With TM, we obtain for Al_{Hg} in β-mercury tetraborate (on 1 of 4 sublattice sites) (remark: doubtful: it includes the strain energy of another functional's geometry) a substitution energy E_sub of -2.8 eV.
Calculations on P_{O} (next to 1 Nb and 2 Sc) in monoclinic wolframite scandium niobate (on 1 of 16 sublattice sites) with r2SCAN meta-GGA yield a substitution energy E_sub of 7.8 eV.
With DFT (PBEsol), we obtain for Cd substituting for In in La3Rh2In3 (P31m) (1 in 9) a substitution energy E_sub of 0.3 eV.
Calculations on In_{V} in A15 V3Pd (on 1 of 24 sublattice sites) with MACE-MPA-0 (machine-learned potential) yield a substitution energy E_sub of 0.5 eV.
With BEEF-vdW, we obtain for In substituting for Sn in K2SnHfSe4 (P2/m) (1 in 4) (remark: doubtful: it includes the strain energy of another functional's geometry) a substitution energy E_sub of 0.2 eV.
With HSE06 hybrid DFT, we obtain for Sn substituting for Sb in Sc2SbSe (Pnma) (1 in 8) a substitution energy E_sub of 0.8 eV.
With r2SCAN+rVV10, we obtain for Ir_{Co} in olivine-type cobalt(III) phosphate (on 1 of 8 sublattice sites) (remark: not the ground state) a substitution energy E_sub of 1.6 eV.
Calculations on Cu_{Zn} in CdSnZnO3 (P2_1/m, no. 11) (on 1 of 4 sublattice sites) with r2SCAN+rVV10 yield a substitution energy E_sub of 1.8 eV.
With HSE06 hybrid DFT, we obtain for Cd_{In} in indium niobate (C2/m, no. 12) (on 1 of 6 sublattice sites) (remark: doubtful: it includes the strain energy of another functional's geometry) a substitution energy E_sub of 4.0 eV.
With r2SCAN+SOC, we obtain for Ge_{As} (site 1 of 2) in TaNbAsP (Cc, no. 9) (on 1 of 8 sublattice sites) (remark: doubtful: it includes the strain energy of another functional's geometry) a substitution energy E_sub of 1.1 eV.
With PET-OMAD-S+D3(BJ) (machine-learned potential), we obtain for Ge_{Ga} (site 1 of 3) in In3Ga3As2Sb4 (Pmm2, no. 25) (on 1 of 6 sublattice sites) a substitution energy E_sub of 0.7 eV.
Calculations on Ag_{Zn} in Sc4Ru2ZnGa (R-3m, no. 166) (on 1 of 4 sublattice sites) with r2SCAN+D3(BJ)-ATM yield a substitution energy E_sub of 0.4 eV.